short-circuited TiN(111)/Hf₀.₅Zr₀.₅O₂(001)/TiN(111) capacitor with a polar Pca2_1 film and Ti-terminated electrodes, 8 cation planes thick, ordered alloy, rock-salt TiN strained to fit the film, abrupt single-domain model, polarization counted from cubic fluorite, with 1 O added for each outermost cation at its top interface, polarized away from the top interface by RPBE on r²SCAN+rVV10 geometries (remark: not checked against measurements; the film became distorted at an interface; the reference film became distorted at an interface; includes any change in the interface's reconstruction) → energy change from the stoichiometric interface (relative to O2 at 0 K, uncorrected) -4.29 eV per O added